Computed values

Task: estimate the PET-OMAD-S+D3(BJ) (machine-learned potential) result for CdHg3Se4 (P-43m).
Answer: isotropic aggregate V_P 3.071 km s⁻¹, transverse acoustic velocity v_T in polycrystalline form 1.289 km s⁻¹ and θ_D from the mean sound velocity 143.4 K

Q: What does EAM (force field) give for TaAl(11-20) surface (R-3m) (film thickness 8.8 Å)?
A: The specific surface energy is 1.6 J/m2.

Task: estimate the PBE+D3(BJ) result for the (100) surface of SnGeO4 (P-421m) (9.2 Å film).
Answer: electron affinity χ 6.7 eV

Q: What does PBE give for Mg2SnSiN4 (P21)?
A: The mean atomic volume is 12 Å³ per atom.

Q: What does PBE+D3(BJ) give for MgCdI4 (C2/m)?
A: The softest optical mode frequency at q = 0 (negative if unstable) is 46.64 1/cm.

Task: estimate the PET-OMAD-S (machine-learned potential) result for a (0001) slab of geikielite (MgTiO3) (R-3) (film thickness 13.9 Å).
Answer: specific surface energy 1.1 J/m2

Task: estimate the revPBE+D3(BJ) result for Mg2ZnSi2GeP6 (Cm) (remark: doubtful: the average over energy may be far from the value at the Fermi level itself, and can even change the other way).
Answer: density of states N(E) averaged over approximately E_F ± 0.4 eV 0.210 states/eV per atom

Q: What does PBE0@PBE give for a free-standing 2D crystal of MoSSe (P-3m1) (1L nanosheet) (remark: doubtful)?
A: The valence band maximum below the vacuum level is 6.5 eV.

Q: What does PBEsol give for the (110) surface of Heusler Ni2MnSn (Fm-3m) (4.2 Å film)?
A: The net spin moment is 1.1 μ_B/atom.

Q: What does PBEsol give for LaB2C2 (P4/mbm)?
A: The density of states N(E) averaged over approximately E_F ± 0.4 eV is 0.195 states/eV per atom, the Voigt–Reuss–Hill shear modulus is 121.7 GPa, the aggregate Young's modulus Y (VRH) is 295.8 GPa, the elastic modulus C11 is 438.1 GPa, the elastic modulus C12 is 179.1 GPa and the elastic modulus C13 is 57.99 GPa.

Q: What does PBE give for beta-NiH(110) surface (film thickness 5.3 Å)?
A: The film thickness t from the outermost nuclear positions is 3.857 Å and the shortest interatomic distance is 1.702 Å.

Q: What does PBE give for the (11-20) surface of VBC (P-6m2) (5.5 Å film)?
A: The calculated energy band gap is 0.0 eV.

Q: What does PBE+D3(BJ) give for the point defect S_I (site 1 of 2) in 4H-CdI2 (P63mc) (substitution level 1/16) (remark: doubtful)?
A: The net spin magnetization integrated over the cell is 1.001 μB.

Task: estimate the LDA result for a slab model of the (100) surface of FeCoNi (thickness ≈ 12 Å, indexed as {0001} in the underlying hexagonal cell, Mn substituted for the outermost Co) (remark: doubtful).
Answer: net spin moment 0.5 μ_B/atom

Q: What does LDA give for As substituting for O (5-fold site) in BaSrTi2O6 (I4mm) (16.7% As) (remark: doubtful: the moment doesn't fit the electron count, so bands are partly filled on this k-mesh)?
A: The net spin magnetization integrated over the cell is 0.525 μB and the largest atomic spin magnetic moment is 0.358 μB.

Task: estimate the PBEsol result for WTi3C4(11-20) surface (R-3m) (film thickness 7.6 Å).
Answer: avg. NN distance r_NN 2.063 Å, film thickness t from the outermost nuclear positions 6.188 Å and shortest interatomic distance 1.994 Å

Q: What does SCAN give for PbSiGe10 (P1)?
A: The mean atomic volume is 22 Å³ per atom.

Q: What does PBEsol give for Na2PtAs2 (Cmcm) (remark: doubtful: it includes the strain energy of another functional's geometry)?
A: The ΔH_f is -0.4 eV/atom.

Q: What does PBE give for ordered SrZr0.5Ti0.5O3(100) surface (I4/m) (film thickness 5.7 Å)?
A: The specific surface energy is 0.8 J/m2.

As measured, bulk Si (diamond, Fd-3m) has a band gap of 1.11 eV (298 K).
Q: What does HSE06 give for the (111) surface of diamond cubic Si (Fd-3m) (18.9 Å film, hydrogen-capped)?
A: The calculated energy band gap is 1.5 eV.

Q: What does SevenNet-l3i5 (machine-learned potential) give for the neutral point defect V_Ge (next to 4 Ge) in ordered Si0.5Ge0.5 (P-3m1) (Si-rich chemical potentials, 32 atoms per supercell, biaxial ε_∥ = -1.2% in (0001))?
A: The formation enthalpy is 1.0 eV.

Q: What does r2SCAN give for the point defect B_C in Hf2CSn MAX phase (substitution level 1/8)?
A: The density of states N(E) averaged over approximately E_F ± 0.4 eV is 0.331 states/eV per atom.

Q: What does HSE06 give for a free-standing 2D crystal of WSeTe (remark: doubtful)?
A: The electron affinity χ is 3.7 eV.

Task: estimate the PBE+D4 result for ordered Cd0.25Hg0.25Zn0.5S(11-20) surface (P3m1) (film thickness 10.0 Å).
Answer: electron affinity χ 4.4 eV

Q: What does PBE0 give for the neutral point defect V_Te (site 1 of 3) in ordered Sb2Se0.5Te2.5 (P-1) (30-site supercell)?
A: The calculated widest band gap in the vicinity of the Fermi level is 1.139 eV and the calculated HOMO-LUMO energy gap ΔE_HL is 1.139 eV.

Q: What does PBEsol give for Ge13Si (R3m)?
A: The ΔH_f is 0.0 eV/atom.

Task: estimate the PBEsol result for Zr3Ge3N8 (R-3m).
Answer: orientationally averaged electronic relative permittivity ε_r,∞ 9.382

Experiment gives Al0.25Ga0.25In0.5P (alloy, F-43m) a band gap of 2.25 eV (disordered alloy, at direct-indirect crossover composition).
Task: estimate the PBE0@PBE result for In2AlGaP4 (Cm).
Answer: calculated energy band gap 2.7 eV

Task: estimate the PBEsol result for MgNi2O3(10-10) surface (P-3m1) (film thickness 10.3 Å) (remark: doubtful).
Answer: net spin moment 0.4 μ_B/atom

Q: What does PBE give for MnFe2(0001) surface (P-3m1) (film thickness 7.1 Å) (remark: doubtful)?
A: The density of states N(E) averaged over approximately E_F ± 0.2 eV is 1.331 states/eV per atom, the spin polarisation in the vicinity of the Fermi level is -8.82 % and the largest atomic spin magnetic moment is 2.809 μB.

Q: What does PBE give for a slab model of the (10-10) surface of Co (~11 Å thick)?
A: The density of states N(E) averaged over approximately E_F ± 0.2 eV is 0.952 states/eV per atom, the spin polarisation in the vicinity of the Fermi level is -68.96 % and the largest atomic spin magnetic moment is 1.803 μB.

Task: estimate the LAK result for the neutral point defect V_Al (site 3 of 4) in InGaAl4N6 (P3m1) (36-site supercell) (remark: doubtful).
Answer: net spin magnetization integrated over the cell 3 μB